First-principles data

[transition-state theory on rev-vdW-DF2//r2SCAN+rVV10 (no better than guessing on published processes)] clean TiN(100) versus amorphous SiO2 with a surface OH density of 4.1 per nm², initial uptake of MoCl5 after the inhibitor (dimethylamino)trimethylsilane (100 Pa; a full layer wherever it stays), precursor pressure of 10 Pa (remark: this method missed its lab check on sticking probabilities; first steps on ideal surfaces, not a film's selectivity; one patch of a glass that a learned potential made; the slab has a lower form; this approach missed its lab check on selectivity): log10 of the uptake rate on TiN(100) over that on SiO2 at 250 °C = 17.3